* TiW2O6 in P42/mnm, No. 136: r²SCAN+U mean atomic volume 11.3 Å3/atom
* Mg4VO5 in P-3m1: r²SCAN+U formation enthalpy -2.86 eV/atom